Simulation summary

At the r²SCAN+rVV10 level, a neutral zirconium monovacancy (4-fold site) in Zr2N2O in P21/m, no. 11 (40-atom supercell, referenced to the pure elements) (remark: doubtful) shows a defect formation enthalpy ΔH_f of 11.53 eV.

According to WC, a neutral Zr vacancy in Ba2HfZrO6 in P4/mmm (40-atom cell, from the pure elements) (remark: doubtful: it includes the strain energy of another functional's geometry) has a defect formation enthalpy ΔH_f of 16.54 eV.

According to DFT-PBEsol, a neutral copper monovacancy (3-fold site) in Cu4SnP10 in R3m, no. 160 (30-atom supercell, referenced to the pure elements) has a defect formation enthalpy ΔH_f of 1.38 eV.

At the SevenNet-l3i5 (machine-learned potential) level, a neutral zinc monovacancy in Zn2SSe in P-4m2, no. 115 (32-atom supercell, referenced to the pure elements) shows a defect formation enthalpy ΔH_f of 3.22 eV.

At the PW91 level, a neutral oxygen monovacancy (site 3 of 6) in MgZn5O6 in Cm, no. 8 (36-atom supercell, referenced to the pure elements) (remark: doubtful: it includes the strain energy of another functional's geometry) shows a defect formation enthalpy ΔH_f of 4.13 eV.

At the PBE+D3 level, a neutral gallium monovacancy in InGaAlAs3 in Imm2, no. 44 (30-atom supercell, referenced to the pure elements) (remark: doubtful: it includes the strain energy of another functional's geometry) shows a defect formation enthalpy ΔH_f of 3.19 eV.

At the PET-OMat-S+D3(BJ) (machine-learned potential) level, a neutral selenium monovacancy in Mo2S3Se in P3m1, no. 156 (24-atom supercell, referenced to the pure elements) shows a defect formation enthalpy ΔH_f of 2.90 eV.

At the PET-OMat-S (machine-learned potential) level, neutral interstitial silicon in chromium silicon telluride (CrSiTe3) in R-3, no. 148 (30-atom supercell, referenced to the pure elements) (remark: doubtful: it includes the strain energy of another functional's geometry) shows a defect formation enthalpy ΔH_f of 2.07 eV.

At the DFT-PBEsol level, a neutral molybdenum monovacancy (site 1 of 2) in W2Mo3N5 in P-6m2, no. 187 (40-atom supercell, referenced to the pure elements) shows a defect formation enthalpy ΔH_f of 0.05 eV.

At the DFT-PBE level, a neutral hafnium monovacancy in BaHfFe2Si2 in P4mm, no. 99 (24-atom supercell, referenced to the pure elements) shows a defect formation enthalpy ΔH_f of 2.19 eV.

According to DFT-r2SCAN, a neutral titanium monovacancy in ZrTiAl2Sb2 in F222, no. 22 (36-atom supercell, referenced to the pure elements) (remark: doubtful: it includes the strain energy of another functional's geometry) has a defect formation enthalpy ΔH_f of 2.55 eV.

At the DFT (LDA) level, a neutral germanium monovacancy (next to 4 Si) in GeSi2 in P3m1, no. 156 (Ge-rich environment, 36 atoms per supercell) shows a defect formation enthalpy ΔH_f of 2.01 eV.

According to DFT (LDA), a neutral silicon monovacancy (site 4 of 4) in MoSi4C5 in P3m1, no. 156 (40-atom supercell, referenced to the pure elements) (remark: doubtful: it includes the strain energy of another functional's geometry) has a defect formation enthalpy ΔH_f of 5.63 eV.

At the r²SCAN+D3(BJ)-ATM level, a neutral thallium-on-palladium antisite (site 3 of 3) in ZrAl3-type Pd3Tl in I4/mmm, no. 139 (Pd-rich environment, 32 atoms per supercell) (remark: doubtful: it includes the strain energy of another functional's geometry) shows a defect formation enthalpy ΔH_f of 1.46 eV.

At the RPBE+D3 level, a neutral silicon monovacancy (site 1 of 2) in GeSi2N4 in Cc, no. 9 (28-atom supercell, referenced to the pure elements) (remark: doubtful: it includes the strain energy of another functional's geometry) shows a defect formation enthalpy ΔH_f of 9.54 eV.

At the DFT-PBEsol level, a neutral sulfur monovacancy in a sheet of Sn2SeS3 (36-atom supercell, referenced to the pure elements) (remark: doubtful: it includes the strain energy of another functional's geometry) shows a defect formation enthalpy ΔH_f of 1.62 eV.